DFT results

At the r2SCAN+rVV10 level, Sc<sub>2</sub>SeTe<sub>2</sub> (#160) (biaxial ε<sub>∥</sub> = -2.4%, (0001) plane) shows an out-of-plane strain normal to (0001) of 1.394 %.